TaGa2O4 (Imma), on the lattice of VGa2O4 by r²SCAN => DOS near EF (about ±0.4 eV) 0.435 states/eV per atom
ordered Ta0.5Nb0.5N (No. 25), Pmm2 atomic arrangement with 33% mixed pairs by GGA-PBEsol => DOS near EF (about ±0.4 eV) 0.137 states/eV per atom, total energy with respect to the Pmm2 configuration with 25% unlike-atom pairs -0.637 meV per atom
Sn3TaS2Se6 (No. 156), under 4.5 GPa by r²SCAN => DOS near EF (about ±0.4 eV) 0.181 states/eV per atom
Rh2USi2 (No. 139), (110) biaxial strain, ε = +1.2% by GGA-PBEsol => DOS near EF (about ±0.4 eV) 1.489 states/eV per atom, largest local spin magnetic moment μ_spin 1.678 Bohr magnetons, E(ε) − E(0) 6.239 meV per atom, mean in-plane stress (negative in compression) 4.951 GPa [observed: unstrained Rh2USi2 (ThCr2Si2 type, I4/mmm): ordered moment 2 μB (for U)]
Sn2AuPt9 (No. 123), (001) biaxial strain, ε = +3% by v2-sregTM => DOS near EF (about ±0.4 eV) 0.816 states/eV per atom
Fe4SiGe3 (Cm), no spin by GGA-PBEsol => DOS near EF (about ±0.4 eV) 1.195 states/eV per atom, total energy with respect to the ferromagnetically initialised solution 83.97 meV per Fe atom
NiCr4InSe8 (No. 216), uniaxially strained by +2.25% along [001], zero transverse strain by r²SCAN (remark: doubtful: the run may have ended in a false, metastable or unconverged electronic or spin state) => DOS near EF (about ±0.4 eV) 0.290 states/eV per atom, E(ε) − E(0) 1.146 meV per atom
Cu2GeTe3 (No. 8), Cm ordering by MS1 => DOS near EF (about ±0.4 eV) 0.397 states/eV per atom